First-principles data

formula & method & remark & energy relative to the free gas, dissociated and chemisorbed [eV] \\
\hline
single CH4 molecule + free-standing graphene with a 6-atom, single-hexagon pore & r²SCAN+rVV10 & r2SCAN+rVV10 missed its lab check on the few such cases measured; one such state, which may not be the lowest & -8.18 \\